DFT results

At the r2SCAN+U level, trigonal Br$_{6}$KMgPu (P$\bar{3}$1c) shows a saturation magnetic polarisation J$_{s}$ of 0.18 T. At the r2SCAN level, hexagonal As$_{2}$BaO$_{6}$ (P6$_{3}$/mcm) shows an E_above_hull of 0.0 meV/atom, an atomization energy per atom of 4.67 eV per atom and a ρ of 5.23 g/cm3. At the r2SCAN level, cubic BEuPd$_{3}$ (Pm$\bar{3}$m) shows an electronic DOS at the Fermi energy of 1.06 per eV per atom. At the r2SCAN+rVV10 level, rhombohedral Er$_{3}$PaS$_{8}$Tl$_{3}$ (R$\bar{3}$m) (remark: 4f levels left out) shows an E_above_hull of 32 meV/atom, a ρ of 6.55 g/cm3, a net non-4f magnetic moment of 0.00 μB per formula unit and a formation energy with SOC of -1.710 eV per atom. At the r2SCAN level, orthorhombic HKO (Cmc2$_{1}$) shows an average net Bader charge per K atom of 0.84 e, an average net Bader charge per O atom of -1.37 e and an average net Bader charge per H atom of 0.53 e. According to r2SCAN, orthorhombic O$_{51}$Y$_{2}$Zr$_{24}$ (Pmm2) has a nearest-neighbour bond length d(Y–O) of 2.07 Å and a nearest-neighbour bond length d(Zr–O) of 2.07 Å. At the r2SCAN+U shifted to the HSE06 gap level, Cu2FeO4 (Imma) shows a computed absorption edge offset above E$_{g}$ of 0.21 eV, a photon energy at which the direct absorption coefficient reaches 10 μm⁻¹ of 1.80 eV, an α at 589 nm (direct transitions only) of 21 per μm and a photovoltaic efficiency limit of a 0.5 μm film from direct optical transitions of 24.8 %. According to r2SCAN, orthorhombic PdSeSn (Pca2$_{1}$) has a Drude plasma frequency of 0.61 eV, an RMS Fermi velocity of 2.67 ×10⁵ m/s, a bulk resistivity × electron mean free path of 400 ×10⁻¹⁶ Ω m², an ω$_{p}$,min of 0.57 eV, a largest principal plasma frequency of 0.63 eV and a figure of merit ρλ along the optimal transport axis of 350 ×10⁻¹⁶ Ω m².